At the MACE-MPA-0 (machine-learned potential) level, silicon replacing gallium (SiGa) (next to 1 N) in Ga3N2P (space group P3m1) (on 1 of 12 sublattice sites) shows a substitution energy E_sub of -0.36 eV.
At the optB88-vdW level, Hf4ZnGaN2 (space group P-6m2) shows a D(E) averaged from about 0.4 eV below to about 0.4 eV above EF of 0.320 states/eV per atom.
According to PBEsol, Sc6P3Sb2Bi (space group C2/m) has a mean atomic volume of 21.3 A^3/atom.
According to r2SCAN+SOC, lead replacing antimony (PbSb) in ordered LaNi2Sb0.5As1.5 (space group P-4m2) (on 1 of 4 sublattice sites) has a D(E) averaged from about 0.4 eV below to about 0.4 eV above EF of 0.539 states/eV per atom.